Calculated properties

At the DFT-PBEsol level, LuTeSe2O (P4/nmm) shows a DOS within ~0.2 eV of EF of 0.148 states/eV per atom.